Calculated properties

r2SCAN meta-GGA gives a substitutional Sb impurity at the Ni site in wolframite-type NiMoO4 (1 in 4) a M_tot per cell of 5 Bohr magnetons and a maximum local spin moment of 1.596 Bohr magnetons.
DFT (PBEsol) gives a (11-20) slab of FeCo4Ni2 in R3m (4.9 Å film) a density of states within about 0.2 eV of the Fermi energy of 1.259 states/eV per atom, a DOS spin polarization near E_F of -71.77 % and a maximum local spin moment of 2.931 Bohr magnetons.
SevenNet-l3i5 (machine-learned potential) gives a neutral Al antisite on the Pt site in PtAgCuAl9 in P4mm (48-atom cell, from the pure elements) a defect formation enthalpy ΔH_f of 2.6 eV.
HISS predicts that TiCoNiZn in F-43m has a calculated band gap E_g of 0.0 eV.
r2SCAN meta-GGA predicts that SrIrCuZn in R3m has a calculated band gap E_g of 0.0 eV.
r2SCAN+SOC predicts that a substitutional Cu impurity at the Al site in B2 RuAl in Pm-3m (1 in 16) has a substitution energy E_sub of 2.4 eV.
r2SCAN meta-GGA predicts that a neutral native Cu interstitial in CuInTe2 in R3m (28-atom cell) has a displacement d_max of the most displaced host atom of 0.171 angstrom.
HSE03 gives a substitutional Co impurity at the Ni site in RhNiSi2 in P4mm (1 in 8) a density of states within about 0.4 eV of the Fermi energy of 0.322 states/eV per atom.
r2SCAN meta-GGA gives a (010) slab of ordered Mg0.4Cd0.6S in Imm2 (10.2 Å film) a conduction band minimum below the vacuum level of 3.7 eV.
DFT (PBEsol) predicts that ScCuB in Cmcm has a density of states within about 0.2 eV of the Fermi energy of 0.361 states/eV per atom, a G_H of 93.59 GPa, a modulus of elasticity (Hill average) of 230.9 GPa, a Hill-averaged Poisson ratio of 0.234, a longitudinal sound speed in the polycrystalline material of 7.056 km/s and a S-wave velocity of the polycrystalline material of 4.159 km/s.
HSE06 hybrid DFT gives a (11-20) slab of ordered Sc0.5Al0.5N in P3m1 (6.6 Å film) a calculated band gap E_g of 3.4 eV.
DFT (PBEsol) gives the (11-20) surface of U2AsN2 in P-3m1 (7.6 Å film) a vacuum work function of 3.1 eV.
MACE-MPA-0 (machine-learned potential) predicts that ZrSc7Si in Fmm2 has a S-wave velocity of the polycrystalline material of 3.046 km/s and a θ_D from the mean sound velocity of 359.1 K.
DFT (PBEsol) gives InNiSn in F-43m a density of states within about 0.4 eV of the Fermi energy of 0.380 states/eV per atom.
HSE06+D3(BJ) predicts that a neutral Zr antisite on the Te site (site 4 of 7) in ordered Hf0.25Zr0.75S0.25Te1.75 in P3m1 (48-atom cell, from the pure elements) (remark: doubtful: it includes the strain energy of another functional's geometry) has a defect formation enthalpy ΔH_f of 3.7 eV.
HISS predicts that La4YSn3 in I4/mcm has a density of states within about 0.4 eV of the Fermi energy of 0.817 states/eV per atom.
r2SCAN meta-GGA predicts that a (10-10) slab of Pd6Ge2Sb in P-62m (18.5 Å film) has a density of states within about 0.2 eV of the Fermi energy of 0.211 states/eV per atom.
DFT (PBEsol) gives a (110) slab of TiW3 in Fm-3m (4.4 Å film) a vacuum work function of 4.7 eV.
r2SCAN meta-GGA gives a (010) slab of ordered Cd0.6Zn0.4S0.6Te0.4 in Cm (4.2 Å film) a calculated lowest direct bandgap of 2.663 eV.
DFT (PBEsol) predicts that PdPt7Te12 in Pm has an avg. distance from Pt to its 6 NNs of 2.673 angstrom and an avg. distance from Pd to its 6 NNs of 2.687 angstrom.
DFT (PBEsol) predicts that S substituting for O (6-fold site) in BaMgO2 in P4/nmm (1 in 16) has a calculated largest eigenvalue gap in the neighborhood of the Fermi level of 2.609 eV and a calculated electronic gap between occupied and empty levels of 2.609 eV.
HSE06 hybrid DFT predicts that a (100) slab of Mn5ZnGa2 in I4/mmm (9.4 Å film) (remark: doubtful) has a vacuum work function of 4.3 eV.
HSE03 predicts that Tb2O2Te in I4/mmm has a maximum local spin moment of 5.902 Bohr magnetons.
r2SCAN meta-GGA predicts that a substitutional Sb impurity at the Zn site (3-fold site) in CdZnSiO4 in Cm (1 in 4) has a calculated largest eigenvalue gap in the neighborhood of the Fermi level of 1.325 eV and a calculated electronic gap between occupied and empty levels of 0.000 eV.